As dangling bond backed by one each of As, Ga and In, with an OH group added, near the interface of Al2O3 on As-terminated In0.5Ga0.5As(001), in the In0.5Ga0.5As layer, 1.3 Å from its lower arsenic-terminated (001) boundary with Al2O3 (interface 2); DFT-HSE06 (remark: one site in one model; the passivant doesn't stay bonded at the defect; the defect moves or rebonds away from this site; its depth differs with its charge; this method missed its lab check); isotropic HFCC (75As) of the atom with the largest spin population, charge state -1 907.1 MHz